| Compound | Symmetry | Functional | Orbital moments (spins along c, Ni) [μB] | Orbital moments (spins along b, Ni) [μB] | Orbital moments (spins along b, Ir) [μB] |
|---|---|---|---|---|---|
| Mn2NiIr | I-4m2, no. 119 | r2SCAN with spin–orbit coupling | -0.006 | 0.003 | 0.023 |